{"compound": "NbSe2IBr", "space_group": "P-1", "method": "r²SCAN+D3(BJ)", "conduction-band effective mass [m_0]": 1.12}
{"compound": "AgCuAl6", "space_group": "Fm-3m", "system": "neutral interstitial O, 32-atom cell, chemical potentials of the pure elements", "method": "DFT-r2SCAN", "E_f [eV]": -3.66}
{"compound": "M'-type GdTaO4", "system": "Hf incorporated on the Ta sublattice, x_Hf = 12.5%", "method": "DFT-PBEsol", "unit cell dimension a [Å]": 5.157, "cell length b [Å]": 5.465, "cell parameter along the c axis [Å]": 5.338, "average bond length at the dopant site (6 nearest neighbors) [Å]": 2.095, "change in average atomic volume [%]": 0.188}
{"compound": "InGeTe3", "space_group": "P-31m", "method": "HSE12", "calculated smallest valence-to-conduction band gap at the same k-point [eV]": 1.527}
{"compound": "Ga3AlP3Sb", "space_group": "Pmm2", "system": "neutral Ga-on-Sb antisite, 32-atom cell", "method": "DFT-r2SCAN", "remark": "doubtful: the moment doesn't fit the electron count, so bands are partly filled on this k-mesh", "calculated maximum gap around the Fermi energy [eV]": 0.330, "calculated E_LUMO − E_HOMO [eV]": 0.000}
{"compound": "V6PtIn", "space_group": "Pm-3", "method": "r²SCAN+rVV10", "D(E) averaged from about 0.4 eV below to about 0.4 eV above EF [states/eV per atom]": 1.144}
{"compound": "cubic Laves phase YbPt2", "system": "neutral Pt vacancy defect, cell size N_atoms = 24", "method": "v2-sregTM", "remark": "doubtful", "D(E) averaged from about 0.4 eV below to about 0.4 eV above EF [states/eV per atom]": 0.585}
{"compound": "MgTi2Ir2", "system": "(101) film, about 11 Å thick (on the ordered crystal's own axes), with Rh for the outermost Ir", "method": "DFT-PBEsol", "mean nearest-neighbour (NN) spacing [Å]": 2.562, "thickness excluding van der Waals radii [Å]": 9.954, "nearest-neighbor distance between a substituted site and the rest of the film [Å]": 2.357}